Q: What does r²SCAN molecular dynamics give for the recoil ejection of WF from the surface of initially bare W(110), then modified (added F: 3.5 per nm²) (kick along the outward normal to the group WF as a whole with ligands that it shared with its neighbours, which has 10 W-W and 1 F-W bonds to the surface and whose W lies 1.57 Å below the highest atom, 0.85 nm² cell at 0 K, one trajectory after a recoil of 11.69 eV)?
A: The height gain of the WF after 16.15 fs is 0.530 Å, the height gain of the WF after 33.42 fs is 1.05 Å, the height gain of the WF after 49.95 fs is 1.50 Å, the height gain of the WF after 72.26 fs is 2.03 Å, the height gain of the WF after 96.81 fs is 2.50 Å and the height gain of the WF after 131.26 fs is 3.01 Å.